Crystal  Space group  System  Theory  Remark  Refractive index difference n<sub>e</sub> − n<sub>o</sub>  lab value
Ag5BrI4  I4/mmm  -  r2SCAN meta-GGA  doubtful: two programs disagree under PBEsol  0.003  -
vacancy-ordered double perovskite Cs2SnBr6  Fm-3m  -  DFT-LDA  -  0.000  -
Mg<sub>2</sub>SrTeO<sub>6</sub>  R-3  -  DFT (PBEsol)  doubtful: two programs disagree under PBEsol  0.065  -
CsLiSe (cesium lithium selenide)  P-6m2  -  DFT (PBEsol)  doubtful: two programs disagree under PBEsol  0.122  -
CaSrNBr  P6<sub>3</sub>mc  -  r2SCAN meta-GGA  doubtful: two programs disagree under PBEsol  -0.042  -
PbSiO3  Pm-3m  -4.5% biaxial strain in the (001) plane, other dimensions held  r2SCAN meta-GGA  doubtful  -0.025  unstrained PbSiO3 (alamosite, P2/c): size of the birefringence = 0.021 (single crystal, at 589 nm)
RhLiKRbH<sub>6</sub>  P3m1  -  DFT (PBEsol)  doubtful: two programs disagree under PBEsol  0.065  -
ZnBa<sub>2</sub>TeO<sub>6</sub>  Fm-3m  -  SG4  -  0.000  -
Al<sub>2</sub>B<sub>4</sub>N<sub>5</sub>As  R3  -  DFT (PBEsol)  doubtful: two programs disagree under PBEsol  0.043  -
TaSbO<sub>5</sub>  P4/n  -  r2SCAN meta-GGA  doubtful: two programs disagree under PBEsol  0.018  -
ordered AlP<sub>0.75</sub>As<sub>0.25</sub>  R3m  -  DFT (PBEsol)  -  -0.002  -
ilmenite-type SnMgO<sub>3</sub>  -  -  r2SCAN meta-GGA  doubtful: two programs disagree under PBEsol  -0.089  -
Sr<sub>2</sub>TiSnO<sub>6</sub> (strontium titanium tin oxide)  I4/m  -  r2SCAN meta-GGA  doubtful  0.015  -
ZnSrOTe  P6<sub>3</sub>mc  -  DFT (PBEsol)  doubtful: two programs disagree under PBEsol  -0.361  -
Li12SbAs3  Pm-3m  -  DFT (PBEsol)  -  0.000  -
CsVN<sub>2</sub> (cesium vanadium nitride)  Fd-3m  -  DFT (PBEsol)  -  0.000  -
ordered SrS<sub>0.5</sub>Te<sub>0.5</sub>  P4/nmm  -  r2SCAN meta-GGA  doubtful: two programs disagree under PBEsol  -0.027  -
RbVN<sub>2</sub> (rubidium vanadium nitride)  Fd-3m  -  DFT (PBEsol)  -  0.000  -
Ca<sub>3</sub>In<sub>2</sub>O<sub>6</sub> (calcium indium oxide)  I4/mmm  at a pressure of 6 GPa  DFT (PBEsol)  doubtful: two programs disagree under PBEsol  -0.048  -
MoO<sub>3</sub> (molybdenum oxide)  P6<sub>3</sub>  -  r2SCAN meta-GGA  doubtful: two programs disagree under PBEsol  -0.105  -
NaAgTiF<sub>6</sub> (sodium silver titanium fluoride)  P312  -  DFT (PBEsol)  doubtful: two programs disagree under PBEsol  -0.124  -
YTeF  P63mc  on the lattice of YSeF  DFT (PBEsol)  doubtful: two programs disagree under PBEsol  0.066  -
BaZrO3  I4/mcm  -  r2SCAN meta-GGA  -  0.000  -
Mg<sub>5</sub>O<sub>2</sub>Te<sub>3</sub>  I-4m2  -  DFT (PBEsol)  doubtful: two programs disagree under PBEsol  0.066  -